First-principles data

amorphous InGaZnO₄ (a-InGaZnO₄), In atom (bonded to 5 O; to 6 O without the defect; 2.32 Å from the defect) at an O vacancy (charge +2; the missing O was bonded to 3 In and 1 Ga; nearest metals Ga at 2.2 Å, In at 2.2 Å, In at 2.3 Å, In at 2.6 Å and Ga at 3.4 Å) / LAK on r²SCAN geometries (remark: such values missed their lab check, which had only other elements; a learned potential made the glass) / ¹¹⁵In nuclear quadrupole coupling constant (C_Q): -193 MHz
amorphous In2O3, In atom (bonded to 6 O at 2.09 to 2.35 Å) (the lower in coupling of 2 such), defect-free, quenched sample 1 / DFT-r2SCAN (remark: such values missed their lab check, which had only other elements; a learned potential made the glass) / ¹¹⁵In nuclear quadrupole coupling constant (C_Q): -164 MHz / EFG asymmetry parameter η: 0.23
amorphous In-Ga-Zn oxide (In:Ga:Zn = 1:3:2), In atom (bonded to 6 O; to 5 O without the defect; 3.83 Å from the defect) at an O vacancy holding one H (charge -1; as H on metal; the missing O was bonded to 3 Ga and 1 Zn; nearest metals Ga at 2.0 Å, Ga at 2.2 Å, Ga at 2.4 Å, Zn at 2.4 Å and Ga at 3.0 Å) / DFT-r2SCAN (remark: such values missed their lab check, which had only other elements; a learned potential made the glass; it may ionize in a larger cell; metals trap two of the electrons, and in HSE06 such forms are almost never as stable as charge +1; includes a lasting rearrangement of the glass) / ¹¹⁵In nuclear quadrupole coupling constant (C_Q): 215 MHz / EFG asymmetry parameter η: 0.69
amorphous indium-gallium oxide (3:1 In:Ga), In atom (bonded to 6 O; 3.86 Å from the defect) at interstitial H (charge +1; as a hydroxyl; nearest metals In at 2.6 Å, In at 2.6 Å, Ga at 2.8 Å, In at 2.8 Å and In at 3.2 Å) / HSE06 on r²SCAN geometries (remark: such values missed their lab check, which had only other elements; a learned potential made the glass; includes a lasting rearrangement of the glass; the sign means little, as η is near 1) / ¹¹⁵In nuclear quadrupole coupling constant (C_Q): -119 MHz
amorphous In-Ga oxide (In:Ga = 1:1), In atom (bonded to 5 O; 3.98 Å from the defect) at an O vacancy holding one H (charge -1; as H on metal; the missing O was bonded to 3 In and 1 Ga; nearest metals Ga at 1.7 Å, In at 1.8 Å, In at 2.5 Å, Ga at 3.6 Å and Ga at 3.7 Å) / LAK on r²SCAN geometries (remark: such values missed their lab check, which had only other elements; a learned potential made the glass; metals trap two of the electrons, and in HSE06 such forms are almost never as stable as charge +1) / ¹¹⁵In nuclear quadrupole coupling constant (C_Q): -373 MHz
amorphous indium-zinc oxide (5:1 In:Zn), In atom (bonded to 6 O; 3.21 Å from the defect) at interstitial H (charge -1; as H on metal; nearest metals In at 1.9 Å, In at 2.3 Å, Zn at 2.6 Å, Zn at 2.9 Å and In at 3.2 Å) / DFT-r2SCAN (remark: such values missed their lab check, which had only other elements; a learned potential made the glass; usually not the lowest form at this charge) / ¹¹⁵In nuclear quadrupole coupling constant (C_Q): -299 MHz / EFG asymmetry parameter η: 0.14
amorphous multicomponent oxide with In, Ga and Zn cations in a mole ratio of 4:2:3, In atom (bonded to 5 O at 2.05 to 2.22 Å), pristine, quenched model 3 / HSE06 on r²SCAN geometries (remark: such values missed their lab check, which had only other elements; a learned potential made the glass) / ¹¹⁵In nuclear quadrupole coupling constant (C_Q): 216 MHz
amorphous multicomponent oxide with In, Ga and Zn cations in a mole ratio of 3:1:2, In atom (bonded to 6 O; 2.57 Å from the defect) at interstitial H (charge +1; as a hydroxyl; nearest metals Zn at 2.3 Å, Zn at 2.3 Å, Zn at 2.5 Å, In at 2.6 Å and In at 2.7 Å) / HSE06 on r²SCAN geometries (remark: such values missed their lab check, which had only other elements; a learned potential made the glass) / ¹¹⁵In nuclear quadrupole coupling constant (C_Q): -170 MHz
amorphous multicomponent oxide with In, Ga and Zn cations in a mole ratio of 3:1:1, In atom (bonded to 5 O; 2.47 Å from the defect) at an O vacancy holding two H (charge +2; as one H on metal and a hydroxyl; the missing O was bonded to 2 In and 2 Zn; nearest metals In at 2.0 Å, Zn at 2.2 Å, In at 2.4 Å, Zn at 2.7 Å and Zn at 3.1 Å) / DFT-r2SCAN (remark: such values missed their lab check, which had only other elements; a learned potential made the glass) / ¹¹⁵In nuclear quadrupole coupling constant (C_Q): -117 MHz / EFG asymmetry parameter η: 0.14
amorphous indium-zinc oxide (1:1 In:Zn), In atom (bonded to 6 O at 2.14 to 2.32 Å), pristine, quenched model 4 / HSE06 on r²SCAN geometries (remark: such values missed their lab check, which had only other elements; a learned potential made the glass) / ¹¹⁵In nuclear quadrupole coupling constant (C_Q): -104 MHz
amorphous indium-gallium oxide (1:2 In:Ga), In atom (with a share of the trapped electrons; neighbours O at 2.08, 2.15, 2.16, 2.23 and 2.30 Å; nearest metal In at 2.72 Å; 5.31 Å from the defect) at interstitial H (charge -1; as a hydroxyl; nearest metals Ga at 2.4 Å, In at 2.5 Å, In at 2.8 Å, Ga at 2.9 Å and Ga at 3.0 Å) / HSE06 on r²SCAN geometries (remark: such values missed their lab check, which had only other elements; a learned potential made the glass; it may ionize in a larger cell; metals trap two of the electrons, and in HSE06 such forms are almost never as stable as charge +1) / ¹¹⁵In nuclear quadrupole coupling constant (C_Q): 225 MHz / EFG asymmetry parameter η: 0.10
amorphous multicomponent oxide with In, Ga and Zn cations in a mole ratio of 10:1:1, In atom (neighbours O at 2.06, 2.12, 2.13, 2.19 and 2.24 Å; nearest metal In at 3.23 Å; 2.27 Å from the defect) at an O vacancy (charge +2; the missing O was bonded to 3 In and 1 Zn; nearest metals Zn at 2.3 Å, In at 2.3 Å, In at 2.4 Å, In at 2.7 Å and Zn at 3.1 Å) / HSE06 on r²SCAN geometries (remark: such values missed their lab check, which had only other elements; a learned potential made the glass; the sign means little, as η is near 1) / ¹¹⁵In nuclear quadrupole coupling constant (C_Q): -101 MHz / EFG asymmetry parameter η: 0.98
amorphous In-Ga-Zn oxide (In:Ga:Zn = 2:1:2), In atom (bonded to 6 O at 2.10 to 2.60 Å), defect-free, quenched sample 2 / LAK on r²SCAN geometries (remark: such values missed their lab check, which had only other elements; a learned potential made the glass; the sign means little, as η is near 1) / ¹¹⁵In nuclear quadrupole coupling constant (C_Q): 185 MHz
amorphous In-Ga-Zn oxide (In:Ga:Zn = 2:2:1), In atom (bonded to 5 O at 2.04 to 2.15 Å), defect-free, quenched sample 8 / HSE06 on r²SCAN geometries (remark: such values missed their lab check, which had only other elements; a learned potential made the glass) / ¹¹⁵In nuclear quadrupole coupling constant (C_Q): 154 MHz
amorphous multicomponent oxide with In, Ga and Zn cations in a mole ratio of 4:1:1, In atom (bonded to 6 O; 3.83 Å from the defect) at interstitial H (charge -1; as a hydroxyl; nearest metals In at 2.3 Å, Zn at 2.4 Å, In at 2.5 Å, Zn at 2.5 Å and In at 2.7 Å) / LAK on r²SCAN geometries (remark: such values missed their lab check, which had only other elements; a learned potential made the glass; it may ionize in a larger cell; metals trap two of the electrons, and in HSE06 such forms are almost never as stable as charge +1; the sign means little, as η is near 1) / ¹¹⁵In nuclear quadrupole coupling constant (C_Q): -117 MHz
amorphous indium-zinc oxide (2:1 In:Zn), In atom (bonded to 6 O at 2.12 to 2.39 Å), pristine, quenched model 1 / LAK on r²SCAN geometries (remark: such values missed their lab check, which had only other elements; a learned potential made the glass) / ¹¹⁵In nuclear quadrupole coupling constant (C_Q): -165 MHz
amorphous In-Ga-Zn oxide (In:Ga:Zn = 1:1:2), In atom (bonded to 4 O and 1 H; to 5 O without the defect; 1.90 Å from the defect) at an O vacancy holding one H (charge +1; as H on metal; the missing O was bonded to 2 In and 2 Zn; nearest metals Zn at 1.9 Å, In at 2.1 Å, In at 2.5 Å, Zn at 3.0 Å and Ga at 3.4 Å) / DFT-r2SCAN (remark: such values missed their lab check, which had only other elements; a learned potential made the glass) / ¹¹⁵In nuclear quadrupole coupling constant (C_Q): 152 MHz / EFG asymmetry parameter η: 0.73
amorphous In-Ga-Zn oxide (In:Ga:Zn = 5:1:6), In atom (with a share of the trapped electrons; neighbours O at 2.12, 2.13 and 2.28 Å; nearest metal Zn at 2.59 Å; 2.67 Å from the defect) at interstitial H (charge -1; as a hydroxyl; nearest metals In at 2.6 Å, Zn at 2.6 Å, In at 2.7 Å, Zn at 2.7 Å and In at 2.8 Å) / DFT-r2SCAN (remark: such values missed their lab check, which had only other elements; a learned potential made the glass; the structure isn't a minimum in HSE06; it may ionize in a larger cell; metals trap two of the electrons, and in HSE06 such forms are almost never as stable as charge +1) / ¹¹⁵In nuclear quadrupole coupling constant (C_Q): -326 MHz / EFG asymmetry parameter η: 0.79
amorphous multicomponent oxide with In, Ga and Zn cations in a mole ratio of 1:2:1, In atom (bonded to 6 O; 3.99 Å from the defect) at interstitial H (charge -1; as H on metal; nearest metals Zn at 1.7 Å, In at 2.0 Å, In at 2.6 Å, Zn at 3.0 Å and Ga at 3.1 Å) / HSE06 on r²SCAN geometries (remark: such values missed their lab check, which had only other elements; a learned potential made the glass; usually not the lowest form at this charge) / ¹¹⁵In nuclear quadrupole coupling constant (C_Q): -239 MHz
amorphous indium-zinc oxide (1:5 In:Zn), In atom (bonded to 6 O at 2.10 to 2.39 Å), pristine, quenched model 2 / HSE06 on r²SCAN geometries (remark: such values missed their lab check, which had only other elements; a learned potential made the glass) / ¹¹⁵In nuclear quadrupole coupling constant (C_Q): 152 MHz
amorphous In-Ga oxide (In:Ga = 2:1), In atom (with a share of the trapped electrons; neighbours O at 2.12, 2.18, 2.34 and 2.49 Å; nearest metal In at 2.79 Å; 3.41 Å from the defect) at interstitial H (charge -1; as a hydroxyl; nearest metals Ga at 2.4 Å, In at 2.4 Å, Ga at 2.4 Å, In at 2.7 Å and Ga at 2.7 Å) / HSE06 on r²SCAN geometries (remark: such values missed their lab check, which had only other elements; a learned potential made the glass; the structure isn't a minimum in HSE06; metals trap two of the electrons, and in HSE06 such forms are almost never as stable as charge +1) / ¹¹⁵In nuclear quadrupole coupling constant (C_Q): -485 MHz / EFG asymmetry parameter η: 0.09
amorphous In-Ga-Zn oxide (In:Ga:Zn = 2:1:3), In atom (bonded to 5 O; to 6 O without the defect; 3.70 Å from the defect) at interstitial H (charge -1; as H on metal; nearest metals Ga at 1.6 Å, Ga at 2.0 Å, Zn at 2.6 Å, Zn at 3.1 Å and In at 3.3 Å) / LAK on r²SCAN geometries (remark: such values missed their lab check, which had only other elements; a learned potential made the glass; usually not the lowest form at this charge) / ¹¹⁵In nuclear quadrupole coupling constant (C_Q): 260 MHz
amorphous multicomponent oxide with In, Ga and Zn cations in a mole ratio of 2:1:1, In atom (bonded to 6 O; 2.22 Å from the defect) at an O vacancy (charge +2; the missing O was bonded to 4 In; nearest metals In at 2.1 Å, In at 2.2 Å, In at 2.6 Å, In at 2.9 Å and In at 3.5 Å) / LAK on r²SCAN geometries (remark: such values missed their lab check, which had only other elements; a learned potential made the glass) / ¹¹⁵In nuclear quadrupole coupling constant (C_Q): 235 MHz
amorphous indium-zinc oxide (1:2 In:Zn), In atom (bonded to 6 O at 2.12 to 2.23 Å), pristine, quenched model 2 / LAK on r²SCAN geometries (remark: such values missed their lab check, which had only other elements; a learned potential made the glass; the sign means little, as η is near 1) / ¹¹⁵In nuclear quadrupole coupling constant (C_Q): 118 MHz